Simulation summary

PBE+U predicts that NaMnW2O8 in P2/c has a largest on-site spin moment of 3.880 μB.
PBE+D3(BJ) gives AuAlCl4 in R-3m a mean density of states in a window of roughly ±0.2 eV centred on EF of 1.032 states/eV per atom.
Stillinger-Weber (force field) predicts that Hg₄S₂SeTe in P3m1 has a volume per atom of 27.7 Å^3/atom.
WC predicts that Fe₃Pt₂Mn in P4/mmm has a mean density of states in a window of roughly ±0.2 eV centred on EF of 0.673 states/eV per atom, a spin polarisation near the Fermi level of 29.87 % and a largest on-site spin moment of 3.037 μB.